{"compound": "amorphous InGaZnO_x (In/Ga/Zn molar ratio 1/2/1)", "system": "O atom (bonded to 1 In, 1 Ga and 1 Zn; 2.41 Å from the defect) at an O vacancy holding two H (charge +2; as one H on metal and a hydroxyl; the missing O was bonded to 2 In, 1 Ga and 1 Zn; nearest metals Zn at 2.0 Å, Ga at 2.1 Å, In at 2.5 Å, In at 2.9 Å and Ga at 3.2 Å)", "method": "r²SCAN", "remark": "not checked against measurements; a learned potential made the glass; without the cell's charged background, about 0.2 eV higher per unit of positive charge; with the core hole its sign may differ", "O 1s binding energy shift in the initial-state approximation, relative to the O mean in the pristine film [eV]": -0.37, "ΔEB(O 1s, initial state) with respect to the same site in the defect-free cell [eV]": 0.05}
{"compound": "CsCl-type RhAl(110) with one Rh adatom per surface cell", "system": "100 Å² surface cell", "method": "LAK + Boltzmann transport", "remark": "the same calculation in r2SCAN missed its lab check on pure metals; a wider cell would probably scatter more", "diffuse scattering fraction 1 - p (0 for specular scattering)": 0.173, "Δρ·d per surface, thick-film limit, averaged over current directions [μΩ cm nm]": 5.08, "dρ/d(1/t) per surface in the thick-film limit, J ∥ [001] [μΩ cm nm]": 3.73, "dρ/d(1/t) per surface in the thick-film limit, J ∥ [1-10] [μΩ cm nm]": 6.70, "diffuse electron scattering cross section per defect [Å²]": 7.4, "increase in ρt over the clean surface, normalized to 1 defect per nm² [μΩ cm nm]": 2.17}
{"compound": "Ge(100)-(2×1) with two H per dimer, one on each dimer atom", "system": "GeCl4 adsorbed, 1.28 nm² cell, gas at 10 Pa", "method": "transition-state theory on optB88-vdW//r2SCAN+rVV10", "remark": "not checked against measurements", "log10 of the equilibrium fractional coverage by the intact molecule at 250 °C, ignoring reactions": -8.2}
{"compound": "β-Ga2O3", "system": "substitutional F impurity at the O site neighboring a Ga-site vacancy, in its lowest form at each charge", "method": "HSE06", "remark": "the supercell may bias an open shell's anisotropy; not checked against measurements", "defect level E(0/-1) − Ev, hydrostatic strain with ΔV/V₀ = -1.5% [eV]": 1.169, "defect level E(0/-1) − Ev, hydrostatic strain with ΔV/V₀ = +1.5% [eV]": 1.247, "ε(0/-1) − E_VBM at -2% biaxial (001) strain [eV]": 1.069, "ε(0/-1) − E_VBM at +2% biaxial (001) strain [eV]": 1.260, "Fermi level above EV at which the stable charge state changes between 0 and -1, at -1% strain under uniaxial stress along [100] [eV]": 1.184, "Fermi level above EV at which the stable charge state changes between 0 and -1, at +1% strain under uniaxial stress along [100] [eV]": 1.231}
{"compound": "amorphous SiO2 with 2.1 OSiMe3 and 2.1 OH per nm²", "system": "O atom (in O4Ru; bonded to Ru, and to C of the surface) of reacted RuO4 (turned into CH3O4Ru (with CH3 from the slab, on Si)), coverage 0.69 per nm²", "method": "r2SCAN ΔSCF on r2SCAN+rVV10 geometries", "remark": "not checked against measurements; one small patch, and a learned potential made the glass; the surface is metastable, as it has a lower form; other products may be lower", "ΔEB(O 1s) relative to Ru-bonded O in RuO4 gas [eV]": -2.33, "initial-state contribution to the O 1s core-level shift relative to O bonded to Ru in gas-phase RuO4 [eV]": -1.71, "O 1s BE shift due to final-state effects, referenced to O bound to Ru in RuO4 vapor [eV]": -0.62}
{"compound": "bare Ru(0001)", "system": "reaction SiMe3(NHSiMe3) → hmds* + H* (by N-H scission; SiMe3(NHSiMe3) = hexamethyldisilazane), 1.01 nm² cell", "method": "optB88-vdW//r2SCAN+rVV10", "remark": "r2SCAN+rVV10 missed its lab check on barriers", "activation barrier relative to the adsorbed state [eV]": 1.26, "TS energy relative to separated reactants [eV]": 0.38}
{"compound": "SiO2/Si(001)", "system": "Si atom (bonded to 3 O at 1.62 to 1.64 Å and 1 Si at 2.57 Å; 1.3 Å from the defect's centre; 1.2 Å into the amorphous SiO2 from the interface) at an O vacancy (charge 0; 0.5 Å into the amorphous SiO2 from the interface) in a stack", "method": "r2SCAN ΔSCF on HSE06 geometries", "remark": "atoms' shifts narrowly missed their lab check; one small model of the interface; the frozen core made Si's shifts 12% too large in test molecules", "EB(Si 2p, with defect) − EB(Si 2p, same atom without defect) [eV]": -0.91}
{"compound": "amorphous SiBCN network in which 8% of the atoms are hydrogen (simulation cell Si28B24N54C8H10)", "system": "reaction Si-N + HF → Si-F + H-N of one molecule with one Si-N bond, at one 1.8 Å bond picked for a low transition state, with the attacked Si bonded to 3 N and 1 C, and the leaving N to 3 Si at angles of 100° and 107° to the bond", "method": "r2SCAN on r2SCAN+rVV10 geometries", "remark": "the same calculation in r2SCAN+rVV10 missed its lab check on reaction energies; the glass is a bond-switching model; this glass's gap and easiest reactions may be those of defects; the attacked bond doesn't fully break", "E(product) − E(empty glass) − E(free molecule) [eV]": -0.84}
{"compound": "hexagonal GaN", "system": "substitutional Mg impurity at the Ga site neighboring a Ga-site vacancy, charge -1, spin 3/2, about C1 symmetry", "method": "PBEsol on HSE06 geometries", "total gallium spin population [electrons]": 0.02, "total magnesium spin population [electrons]": 0.00, "total nitrogen spin population [electrons]": 2.98}
{"compound": "zinc and zirconium co-doped zinc blende GaN, 16.7 at.% Zn and 16.7 at.% Zr on the cation sublattice", "system": "stress-free, one quasi-random Ga32Zn8Zr8N48 cell", "method": "LDA", "remark": "not checked against measurements; sensitive to the k-mesh or electronic state", "E − Ewz [meV per formula unit]": 10.8}
{"compound": "gas-phase dissociative electron attachment e⁻ + Zn(NHtBu)2 → Zn(NHtBu)⁻ + NHtBu", "method": "ωB97M-V//ωB97X-D3(BJ)", "remark": "not checked against measurements", "thermochemical threshold at 0 K [eV]": 2.13}
{"compound": "near-interface N dangling bond back-bonded to two Al and one Ga for Si3N4 on polar Al0.25Ga0.75N faces", "system": "0.8 Å into the Al0.25Ga0.75N from interface 2, the N face, (000-1), of Al0.25Ga0.75N against Si3N4, total charge 0, reaction: N-H + H′2 → N-H′ + HH′", "method": "r²SCAN", "remark": "one path at one site in one model; an end point may not be fully relaxed; more than one step, with one saddle converged; the path dips below its end; only H's modes are counted; not checked against measurements", "zero-point energy of the transition state minus that of the reactant state, with hydrogen [eV]": -0.151, "zero-point energy correction to the forward activation energy, with deuterium [eV]": -0.107, "ΔE_ZPE,rev (H) [eV]": -0.151, "ZPE(transition state) − ZPE(final state) for deuterium [eV]": -0.107, "change in reaction energy due to zero-point energy, for hydrogen [eV]": 0.000, "change in reaction energy due to zero-point energy, deuterated [eV]": 0.000}
{"compound": "(010) YF3", "system": "reaction YCl2* + F* + HCl(g) → YCl3* + HF(g) at a top Y atom (originally bonded to 8 F), 1.66 nm² cell", "method": "rev-vdW-DF2//r2SCAN+rVV10", "remark": "not checked against measurements", "ΔE_uptake of the ligand [eV]": 0.19}
{"compound": "ZrC", "space_group": "Fm-3m, cubic", "system": "interstitial Ru atom", "method": "r²SCAN", "Bader charge on Ru [e]": 0.09, "magnetic moment on the Ru atom [μB]": 0.0, "trace of the relaxation volume tensor [Å³]": 23.8, "d_min(Ru-C) [Å]": 1.96, "d_min(Ru-Zr) [Å]": 2.17}
{"compound": "low-density a-InGaZnO4 (ρ = 4.75 g/cm³)", "system": "O atom (bonded to 2 Ga and 1 Zn; 3.93 Å from the defect) at an O vacancy holding one H (charge -1; as H on metal; the missing O was bonded to 3 In; nearest metals In at 1.6 Å, In at 1.9 Å, In at 2.1 Å, Zn at 3.0 Å and Zn at 3.3 Å)", "method": "r²SCAN", "remark": "such values missed their lab check; a learned potential made the glass; it may ionize in a larger cell; metals trap two of the electrons, and in HSE06 such forms are almost never as stable as charge +1", "¹⁷O C_Q [MHz]": 5.30, "ηQ": 0.47}
{"compound": "Al(CH2CHCH2)I* → AlI* + CH2CHCH2* on Al/Co-terminated CoAl(110)", "method": "RPBE//rev-vdW-DF2", "remark": "an earlier saddle may be higher", "activation barrier relative to the adsorbed reactant [eV]": 0.08}
{"compound": "layered hexagonal Al0.75Sc0.25N alloyed with Ga (8.33% of the cation sublattice), flat layers imposed", "system": "clamped to the wurtzite phase's (0001) plane at +1% biaxial strain, one quasi-random Al32Sc12Ga4N48 cell", "method": "r²SCAN", "remark": "not checked against measurements", "total energy relative to the wurtzite-structure film [meV per formula unit]": 250.2}
{"compound": "amorphous InGaZnO_x (In/Ga/Zn molar ratio 5/1/6)", "system": "In atom (with a share of the trapped electrons; neighbours O at 2.18, 2.22, 2.24 and 2.34 Å; nearest metal Zn at 2.73 Å; 2.71 Å from the defect) at interstitial H (charge -1; as a hydroxyl; nearest metals Zn at 2.3 Å, Zn at 2.4 Å, In at 2.7 Å, In at 2.7 Å and In at 3.1 Å)", "method": "r²SCAN", "remark": "such values missed their lab check, which had only other elements; a learned potential made the glass; metals trap two of the electrons, and in HSE06 such forms are almost never as stable as charge +1; includes a lasting rearrangement of the glass; the sign means little, as η is near 1", "¹¹⁵In C_Q [MHz]": 308, "ηQ": 0.93}
{"compound": "Al(C2H5)F* → AlF* + C2H5* on Al/Ir-terminated IrAl(110)", "method": "harmonic transition-state theory on rev-vdW-DF2", "remark": "this method missed its lab check on barriers", "log10 kf(200 °C) in s⁻¹": 4.7, "log10 kf(300 °C) in s⁻¹": 6.1, "log10 kf(400 °C) in s⁻¹": 7.1, "log10 of the backward rate constant in site⁻¹ s⁻¹ at 300 °C and unit coverages": 5.6}
{"compound": "gas-phase reaction GaMe2Et → GaMeEt + Me", "method": "PBE0-D3(BJ)", "d_reactant(Ga-C), leaving ligand [Å]": 1.966, "total Wiberg-Mayer bond order to the leaving ligand": 0.87, "relaxed stretching force constant of the bond being broken [N/m]": 224, "Σq_Bader over the atoms of the leaving ligand, reactant state [e]": -0.44, "De (frozen fragment geometries) [kJ/mol]": 358}
{"compound": "the gas-phase dissociative electron attachment e⁻ + Ru(CO)3(CNMe) → Ru(CO)2(CNMe)⁻ + CO", "system": "CNMe: methyl isocyanide", "method": "PBE0-D3(BJ)//ωB97X-D3(BJ)", "remark": "not checked against measurements", "thermochemical threshold at 0 K [eV]": 0.64}
{"compound": "the aqueous cleavage of the Hf-N bond of Hf(OH)3-NH2 (a cluster model of the oxidised surface of a nitride of Hf) by HCl", "system": "3 further explicit waters, etchant at 1 mol/L, its parts already together, a path on which the metal first binds the new group", "method": "PBE0-D3(BJ)/SMD//B3LYP-D4", "remark": "this method missed its lab check; includes the metal's uptake of water; the metal may hold too few waters", "Gibbs free energy of association of the separated reactants into the reactant complex at 25 °C [kJ/mol]": -151.4, "first transition-state free energy referenced to the reactants at infinite separation (hafnium–chlorine bond formation, 25 °C) [kJ/mol]": -106.8, "G(intermediate) − G(separated reactants) at 25 °C (bond intact, new non-aqua ligand on the metal) [kJ/mol]": -147.5, "ΔG_TS2 (Hf-N breaking + H transfer, T = 25 °C, relative to the free reactants) [kJ/mol]": -93.6, "ΔGPC relative to isolated reactants (T = 25 °C) [kJ/mol]": -145.4}
{"compound": "Co(0001) with an adlayer of O atoms", "system": "0.85 nm² cell", "method": "harmonic free energies on r2SCAN+rVV10//rev-vdW-DF2", "remark": "not checked against measurements; rough, and ignores reactions; a lower bound, as no denser layer was counted", "equilibrium areal density of the adsorbate at 200 °C and an O2 pressure of 10 Pa [per nm²]": 18.8, "equilibrium areal density of the adsorbate at 300 °C and an O2 pressure of 10 Pa [per nm²]": 18.8, "equilibrium areal density of the adsorbate at 400 °C and an O2 pressure of 10 Pa [per nm²]": 18.8}
{"compound": "Ti(NMe2)4 adsorbed on bare InP(110)", "system": "coverage 0.68 per nm², intact", "method": "HSE06-D3//r2SCAN+rVV10", "remark": "the same calculation in r2SCAN+rVV10 missed its lab check", "adsorption energy, negative when adsorption is favourable [eV]": -1.76}